4H-carborundum (P6_3mc, no. 186), pair made of a Si antisite on the C site and a F interstitial defect, 4H polytype, charge 0, spin 1/2, on the hexagonal site of C, about Cs symmetry, nucleus: C with 4 Si at 1.85 to 1.91 Å, 3.19 Å from the atom with the most spin, mean of 2 alike
functional: r2SCAN on HSE06 geometries
remark: this charge is never the stable one; in a test radical the isotropic part was over 25% off the all-electron value
isotropic HFCC for ¹³C: 10.8 MHz
¹³C anisotropic hyperfine parameter b (A∥ = a + 2b): 4.86 MHz